Simulation summary

We ran PBEsol on a 4-atom niobium nucleus on the clean distorted cubic TaN(100) surface (unreacted with the surface) (remark: the same calculation in r2SCAN+rVV10 missed its lab check; rests on an intact structure that is metastable against reacting with the surface; a soft, vacancy-free slab, unlike the real crystal) and found that its heaped or upright minus flat-lying energy difference is 3.09 eV.
When monolayer MoTe2 with an adsorbed Fe_3 cluster (unreacted with the surface) is calculated with r2SCAN+rVV10 (remark: this method missed its lab check; an atom lies within the surface; rests on an intact structure that is metastable against reacting with the surface; the flat form isn't level), the heaped or upright minus flat-lying energy difference is -1.11 eV.
When a supported Pd_2 cluster on NH2- and NH-covered β-Si3N4(10-10) (4.5 and 4.5 per nm², respectively) (unreacted with the surface) is calculated with HSE06+D3(BJ)//r2SCAN+rVV10 (remark: the same calculation in r2SCAN+rVV10 missed its lab check), the heaped or upright minus flat-lying energy difference is 0.40 eV.
When the Ni_6 cluster on α-cristobalite SiO2(101) (2.4 OSiMe3/nm², 2.4 OH/nm²) (unreacted with the surface) is calculated with PBEsol (remark: the same calculation in r2SCAN+rVV10 missed its lab check; may include a change of the surface itself; an atom lies within the surface; rests on an intact structure that is metastable against reacting with the surface; the flat form may be barely stable, or a saddle; the flat form isn't level), the heaped or upright minus flat-lying energy difference is -1.29 eV.